First-principles data

Q: What does r2SCAN+rVV10//rev-vdW-DF2 give for the SiHF* → SiF* + H* step on the Si-terminated RhSi(011) slab (MnP prototype, axes b < a < c) (remark: the same calculation in rev-vdW-DF2 missed its lab check)?
A: The activation energy from the adsorbed reactant is 0.45 eV.

Q: What does HSE06 on r2SCAN geometries give for an O atom (bonded to 2 In and 1 Ga; to 2 In and 2 Ga without the defect; 3.83 Å from the defect) at an O vacancy holding one H (charge +1; as H on metal; the missing O was bonded to 2 In and 1 Ga; nearest metals Ga at 1.9 Å, In at 2.2 Å, In at 2.4 Å, Ga at 3.0 Å and Ga at 3.4 Å) in amorphous In-Ga oxide (In:Ga = 1:2) (remark: such values missed their lab check; a learned potential made the glass)?
A: The ¹⁷O quadrupole coupling C_Q (eQV_zz/h) is 4.18 MHz.

Task: estimate the r²SCAN result for dangling bond on a germanium atom with two Ge and one O nearest neighbors, in the vicinity of the SiO₂/Ge(001) interface (0.6 Å into the Ge from interface 1, total charge +1, reaction: Ge-H + H in a bond of the channel → bare Ge + H2) (remark: one path at one site in one model; an end point may not be fully relaxed; not checked against measurements).
Answer: forward reaction barrier 0.68 eV

Task: estimate the LDA result for magnesium- and hafnium-codoped wurtzite AlN, with 16.7% and 16.7% of cation sites occupied, respectively ((0001)-oriented film at -3% biaxial strain, single Al₃₂Mg₈Hf₈N₄₈ special quasirandom structure) (remark: not checked against measurements).
Answer: vL along c at constant D 8.05 km s⁻¹

Q: What does r2SCAN+rVV10 give for the reaction [C6H6N]* + HfCl4 → Cl* + [C6H6N]HfCl3 at a full inhibitor layer of aniline (bound by aniline + OH* → C6H6N* + H2O; 4.5 per nm²) on amorphous Al2O3 with 7.2 OH per nm² (1.11 nm² cell) (remark: not checked against measurements; one patch of a glass that a learned potential made; the slab has a lower form)?
A: The ΔEr for non-interacting reactants going to non-interacting products is 0.57 eV.

Q: What does RPBE give for fcc Rh Σ7 (321)[-111] symmetrical tilt boundary containing O (one solute per 0.81 nm² of boundary area) (remark: only its sign in r2SCAN was checked against measurements)?
A: The change in Griffith work of interfacial separation per solute atom (Rice-Wang, negative if embrittling), solute kept at the site where cleavage finds it is -2.32 eV.

Task: estimate the PBEsol on r2SCAN+rVV10 geometries result for a (001) superlattice of perovskite SrTiO3 and BaZrO3 (3 and 1 cation planes in turn, stress-free, space group Pc, pseudocubic axes a ≤ b) (remark: not checked against measurements).
Answer: mean Born dynamical charge of oxygen in the a direction -2.92 e, site-averaged b-axis Born effective charge of oxygen -2.92 e and average c-axis Born charge of oxygen -3.09 e

Task: estimate the scalar-relativistic LDA result for an isolated pair of neutral He and I atoms (lowest electronic state found, relative to the separate atoms) (remark: not checked against measurements).
Answer: interaction energy ΔE_int at 0.35 Å 639.6 eV, interaction energy ΔE_int at 0.4 Å 459.7 eV, interaction energy ΔE_int at 0.45 Å 341.8 eV, interaction energy ΔE_int at 0.5 Å 260.4 eV, interaction energy ΔE_int at 0.6 Å 158.0 eV and interaction energy ΔE_int at 0.7 Å 97.92 eV